DFT results

crystal, system, functional, remark, result
"Cu2O(100) with bridging OH at an areal density of 5.6/nm², standing in for copper's native oxide", "bis(ethylcyclopentadienyl)ruthenium adsorbed on a full inhibitor layer of aniline (bound by aniline + OH* → C6H6N* + H2O; 4.2 per nm²), 1.43 nm² supercell, gas pressure 10 Pa", transition-state theory on HSE06-D3(BJ)//r²SCAN+rVV10, not checked against measurements; with estimated vibrations, "lg θeq for molecular adsorption at 250 °C, with no reactions considered -8.1"
one Mo atom replacing one Si atom 1.5 Å under the Si-terminated (011) face of IrSi, indices refer to a cell with b < a < c, rev-vdW-DF2, "a whole plane shifted sideways, so it may depend on the slab's size", Mo z-coordinate relative to the top atoms of the clean slab (positive towards vacuum) -1.58 Å; off-site displacement of Mo 0.44 Å; shortest Mo–Ir distance 2.44 Å; shortest Mo–Si distance 2.72 Å; Bader effective charge of Mo 1.03 e; maximum relaxation distance of any host atom 0.49 Å
Si4O5N2 on Si(001), Si atom (bonded to 4 Si at 2.34 to 2.58 Å; 0.7 Å from the defect's centre; 4.5 Å into the Si from the interface) at a Si vacancy (charge -1; spin moment 1 μB; 5.1 Å into the Si from the interface) in a stack, PBEsol ΔSCF on HSE06 geometries, "atoms' shifts narrowly missed their lab check; one small model of the interface; atoms move off their sites; the defect has rebonded away from its first site; includes a move of the unpaired electrons, which photoemission may not show; the frozen core made Si's shifts 12% too large in test molecules", "Si 2p chemical shift due to final-state effects, relative to the same atom in the defect-free system -0.33 eV"
gas-phase EI fragmentation pathway SnH3(OH) + e⁻ → [SnH3]⁺ + OH + 2e⁻, -, r²SCAN-D4//ωB97X-D3(BJ), not checked against measurements, thermodynamic energy threshold E_thr at 0 K 11.44 eV